First-principles data

- tetragonal AgPd2Sc (No. 123): optPBE-vdW (remark: doubtful: the average over energy may be far from the value at the Fermi level itself, and can even change the other way) mean density of states in a window of roughly ±0.4 eV centred on EF 0.677 states/eV per atom
- MgBi2O6 (P42/mnm), Nb substituting for Mg, 1 in 4: r2SCAN+D3(BJ)-ATM calculated energy of the lowest unoccupied state relative to the highest occupied state 0.000 eV
- CsCrSe2 (R-3m), (11-20) surface, 5.8 Å film: r²SCAN surface energy per unit area 0.4 J/m2
- AcAt3 (P63/m): GGA-PBEsol effective mass of electrons 0.68 m_e
- β-Li3O4Ta, sulfur substituting for oxygen (site 4 of 4), 1/16 substitution: MACE-MPA-0 (machine-learned potential) substitution energy 4.2 eV
- FrLiHgSe2 (I-4m2): GGA-PBEsol K0 25 GPa
- cubic CrFrN2 (No. 227), neutral chromium self-interstitial, cell size N_atoms = 32: r²SCAN largest host-atom relaxation distance 0.544 angstrom
- orthorhombic BaMnN3 (No. 63): HSE mean density of states in a window of roughly ±0.2 eV centred on EF 0.252 states/eV per atom
- cubic PtZn2Zr (No. 216), silver substituting for zinc (next to 4 Pt and 4 Zn), 1/16 substitution: BEEF-vdW mean density of states in a window of roughly ±0.4 eV centred on EF 0.455 states/eV per atom
- CsCl-type CaPd(1 1 0) surface, d_slab = 12.3 Å: GGA-PBEsol surface energy per unit area 0.8 J/m2
- tetragonal AgAlTe2 (No. 122), gadolinium substituting for silver, 1/10 substitution: mBEEF (remark: doubtful: it includes the strain energy of another functional's geometry) substitution energy 0.5 eV
- tetragonal B2V3 (No. 127), copper substituting for vanadium (6-fold site), Cu doping level: 8.33%: GGA-PBEsol mean density of states in a window of roughly ±0.4 eV centred on EF 0.513 states/eV per atom